formula; space group; system; theory; result
Pt5S4Se3Te3; P1, No. 1; neutral sulfur antisite on the selenium site (site 3 of 3), 30-atom supercell; r²SCAN+D3(BJ); "mean outward displacement of first-shell atoms from the defect site -0.018 Å; maximum change in position of a host atom 0.047 Å"
GaAlSSe2(010) surface; Cc, No. 9; 23.0 Å thin film; HSE12s+SOC; ionisation energy 6.63 eV
CrAsTe; Pca2_1, No. 29; -; PET-OMat-S (machine-learned potential); min. optical phonon freq. at Γ (imag. as negative) 77.16 cm⁻¹
barium palladium silicide (BaPd6Si4); P-6m2, No. 187; neutral silicon vacancy (8-fold site), 33-atom supercell; DFT-r2SCAN; D(E) averaged from about 0.4 eV below to about 0.4 eV above EF 0.381 states/eV per atom